First-principles data

Calculations on orthorhombic MoTiNb<sub>2</sub> [Cmm2] (on the lattice of Nb2WMo) with MS-PBEl yield a DOS near E<sub>F</sub> (about ±0.2 eV) of 1.277 states/eV per atom and an average Fermi velocity of 3.469 10⁵ m/s.
With LDA, we obtain for tetragonal Bi<sub>2</sub>O<sub>2</sub>Se [I4/mmm] (+2% biaxial strain in the (100) plane) a strain energy of 6.720 meV atom⁻¹ and a mean in-plane normal stress in the tension-positive convention of 2.885 GPa.
With r2SCAN, we obtain for monoclinic Ca<sub>2</sub>Si<sub>3</sub>O<sub>8</sub> [C2/m] (remark: without LO-TO splitting) a highest-frequency Γ mode without LO–TO splitting of 814 1/cm.
With LDA+SOC, we obtain for trigonal AlInPAs [P3m1] (+1.5% shear strain between [1-100] and [0001]) a theoretical E<sub>g</sub> of 0.58 eV.